HSE06 hybrid DFT gives a neutral B-site vacancy (site 2 of 2) in Ga2BP3 (#156) (48-atom supercell) a computed HOMO-LUMO gap of 0.000 eV and a maximum local spin moment of 0.135 μB.
HSE06 hybrid DFT gives the (101) surface of BaRh2B2 (I4/mmm) (3.7 Å film) a computed E_gap of 0.00 eV.